formula  symmetry  functional  calculated band gap [eV]
ThCoGa  P$\bar{6}$2m  DFT (r2SCAN)  0.00